Computed values

- Ca2Ge3Ir2Zn (space group Cm, No. 8): DFT-r2SCAN nearest neighbours (Ir–Ge) 2.48 Å, nearest neighbours (Ir–Zn) 2.59 Å, nearest neighbours (Ca–Ir) 2.92 Å
- BiLa12Ni5 (space group Immm, No. 71): DFT-r2SCAN nearest neighbours (Ni–Ni) 2.65 Å, nearest neighbours (La–Ni) 2.76 Å, nearest neighbours (La–Bi) 3.60 Å
- CuHgI6U (space group C2, No. 5): r²SCAN+rVV10 nearest neighbours (Cu–I) 2.55 Å, nearest neighbours (Hg–I) 2.90 Å, nearest neighbours (U–I) 3.05 Å
- NaO5TiV (space group C2/c, No. 15): DFT-r2SCAN nearest neighbours (V–O) 1.70 Å, nearest neighbours (Ti–O) 1.87 Å, nearest neighbours (Na–O) 2.30 Å
- CuEuGdO4 (space group I4mm, No. 107): DFT-r2SCAN nearest neighbours (Cu–O) 1.94 Å, nearest neighbours (Gd–O) 2.26 Å, nearest neighbours (Eu–O) 2.30 Å
- C8H24N2O4S (space group P4_2/nmc, No. 137): r²SCAN+rVV10 nearest neighbours (C–H) 1.09 Å, nearest neighbours (C–N) 1.49 Å, nearest neighbours (O–S) 1.49 Å
- F6InLiMg (space group P4_2nm, No. 102): DFT-r2SCAN nearest neighbours (Mg–F) 1.98 Å, nearest neighbours (Li–F) 2.04 Å, nearest neighbours (In–F) 2.07 Å
- Be9NbTa2 (space group R-3m, No. 166): DFT-r2SCAN nearest neighbours (Be–Be) 2.15 Å, nearest neighbours (Ta–Be) 2.58 Å, nearest neighbours (Nb–Be) 2.63 Å